DFT results

We ran r²SCAN on an O atom (bonded to 1 In and 2 Ga; 3.58 Å from the defect) at an O vacancy holding two H (charge 0; as two H on metals; the missing O was bonded to 2 In and 2 Zn; nearest metals Zn at 1.8 Å, Zn at 2.0 Å, In at 2.2 Å, Ga at 3.4 Å and Ga at 3.5 Å) in amorphous InGaZnO4 (cooled at 270 K/ps) (remark: such values missed their lab check; a learned potential made the glass; includes a lasting rearrangement of the glass) and found that its ¹⁷O quadrupole coupling C_Q (eQV_zz/h) is 4.28 MHz and its EFG asymmetry parameter η is 0.33.